Simulation summary

With r²SCAN+rVV10, we obtain for BuPO3H2 adsorbed on α-cristobalite SiO2(101) with 2.4 OSiMe3 and 2.4 OH per nm² (0.61 intact molecules per nm²) (remark: distant slab atoms move, so it may depend on the cell's size; one of several forms of this termination) a shortest hydrogen bond (O-H···O, from the surface's H to the acceptor) of 1.60 Å, a largest change in P-O bond length on adsorption of -0.028 Å and a largest change in O-H bond length on adsorption of 0.023 Å.